First-principles data

With DFT-LDA, we obtain for a (11-20)-oriented rhombohedral TiKSe2 surface (R3m) (film 3.7 angstroms in thickness) (remark: doubtful: it includes the strain energy of another functional's geometry) a surface energy of 0.38 J/m².
With DFT (PBEsol), we obtain for a (100)-oriented tetragonal Y2Si3N4O3 surface (P-42_1m) (film 7.6 angstroms in thickness) (remark: doubtful: it includes the strain energy of another functional's geometry) a surface energy of 2.49 J/m².
With DFT (PBEsol), we obtain for a (110)-oriented half-Heusler BiPtY surface (film 9.5 angstroms in thickness) (remark: doubtful: it includes the strain energy of another functional's geometry) a surface energy of 1.16 J/m².
With DFT (PBE), we obtain for the (10-11) surface plane of akimotoite (MgSiO3) (R-3) (film 11.7 angstroms in thickness) (remark: doubtful: it includes the strain energy of another functional's geometry) a surface energy of 1.58 J/m².
With DFT (PBE), we obtain for a (100)-oriented B27 TiSi surface (film 13.1 angstroms in thickness) a surface energy of 2.33 J/m².
Calculations on the (010) surface of Hg3Se2Te (Imm2) (13.6 Å film) with DFT (PBE) yield a surface energy of 0.14 J/m².
Calculations on a (110)-oriented half-Heusler ZnNiSb surface (film 10.3 angstroms in thickness) with MACE-MPA-0 (machine-learned potential) yield a surface energy of 0.78 J/m².
With DFT-LDA, we obtain for a (11-20)-oriented rhombohedral Bi2AlIn surface (R-3m) (film 4.3 angstroms in thickness) (remark: doubtful: it includes the strain energy of another functional's geometry) a surface energy of 0.47 J/m².
With PW91, we obtain for a (010)-oriented rhombohedral Al2Ga2ZnPt surface (R3m) (film 6.3 angstroms in thickness) (remark: doubtful: it includes the strain energy of another functional's geometry) a surface energy of 0.91 J/m².
Calculations on a (11-20)-oriented trigonal GeSiC surface (P3m1) (film 8.3 angstroms in thickness) with DFT (PBE) (remark: doubtful: it includes the strain energy of another functional's geometry) yield a surface energy of 0.88 J/m².
Calculations on a (110)-oriented rocksalt BaS surface (film 15.7 angstroms in thickness) with MACE-MPA-0 (machine-learned potential) yield a surface energy of 0.66 J/m².
Calculations on a (10-10)-oriented rhombohedral Mg2Li surface (R32) (film 6.3 angstroms in thickness) with MEAM (force field) yield a surface energy of 0.66 J/m².
With PW91, we obtain for the (010) surface of monoclinic Cu2GeS3 (Cc) (5.6 Å film) (remark: doubtful: it includes the strain energy of another functional's geometry) a surface energy of 0.44 J/m².
Calculations on a (100)-oriented tetragonal SnSiO4 surface (P-42_1m) (film 6.8 angstroms in thickness) with r2SCAN meta-GGA yield a surface energy of 1.15 J/m².
Calculations on the (10-11) surface of hcp Al (P63/mmc) (10.9 Å film) with DFT (PBEsol) yield a surface energy of 1.01 J/m². Experiment gives Al (Fm-3m) a mean surface energy of 1.1 J/m² (300 K, approximate).
With DFT (PBEsol), we obtain for a (11-20)-oriented hexagonal Ni3Ge2 surface (P-6m2) (film 3.9 angstroms in thickness) a surface energy of 1.45 J/m².